Formula & Space group & Method & Energy of formation [eV/atom] \\
\hline
Zn$_{8}$SeS$_{7}$ & P3m1 & r²SCAN+rVV10 & -0.95 \\
calcite-type AlBO3 & R-3c & HSE06 hybrid DFT & -2.83 \\
AgZn$_{7}$Al$_{7}$GeP$_{8}$S$_{8}$ & R3m & r²SCANh & -0.81 \\
CuAsTe & Pnma & r²SCAN+rVV10 & -0.05 \\
Pd$_{5}$Au$_{3}$InSn & C2/m & r2SCAN meta-GGA & -0.38 \\
Na2P & P-6m2 & r2SCAN meta-GGA & -0.43 \\
Sc2Ge2O7 & I-42d & r2SCAN meta-GGA & -2.77 \\
LiCu2PSe4 & I-4 & DFT (PBEsol) & -0.32 \\